Calculations on quaternary Heusler SnNiCoMn with phonons alone in PBEsol, with the spins held in order, at 300 K yield an electronic mean free path ℓ (300 K, phonon scattering only) of 15.1 nm and a ρ_ph(300 K) of 8.50 μΩ-cm. Calculations on AlFeZr (#38) with phonons alone in PBEsol, with the spins held in order, at 300 K yield an electronic mean free path ℓ (300 K, phonon scattering only) of 1.7 nm and a ρ_ph(300 K) of 136.03 μΩ-cm. With phonons alone in PBEsol, with the spins held in order, at 300 K, we obtain for Tl2Mn3Te6 (C2/m) an electronic mean free path ℓ (300 K, phonon scattering only) of 4.29 nm and a ρ_ph(300 K) of 99.95 μΩ-cm. Calculations on D019 Fe₃Ge with phonons alone in PBEsol, with the spins held in order, at 300 K yield an electronic mean free path ℓ (300 K, phonon scattering only) of 8.9 nm and a ρ_ph(300 K) of 19.36 μΩ-cm. With phonons alone in PBEsol, with the spins held in order, at 300 K, we obtain for Pd₆MnSb (#123) an electronic mean free path ℓ (300 K, phonon scattering only) of 8.6 nm and a ρ_ph(300 K) of 29.26 μΩ-cm. Calculations on Ni5Pd4 (I4/mmm) with phonons alone in PBEsol, with the spins held in order, at 300 K yield an electronic mean free path ℓ (300 K, phonon scattering only) of 65.5 nm and a ρ_ph(300 K) of 2.52 μΩ-cm. Calculations on D03 CoFe₃ (#225) with phonons alone in PBEsol, with the spins held in order, at 300 K yield an electronic mean free path ℓ (300 K, phonon scattering only) of 23.4 nm and a ρ_ph(300 K) of 5.67 μΩ-cm. Calculations on Ga₃Mn₂ (#83) with phonons alone in PBEsol, with the spins held in order, at 300 K yield an electronic mean free path ℓ (300 K, phonon scattering only) of 2.1 nm and a ρ_ph(300 K) of 132.05 μΩ-cm. Calculations on Ni₃Fe₄ (#2) with phonons alone in PBEsol, with the spins held in order, at 300 K yield an electronic mean free path ℓ (300 K, phonon scattering only) of 35.4 nm and a ρ_ph(300 K) of 4.62 μΩ-cm.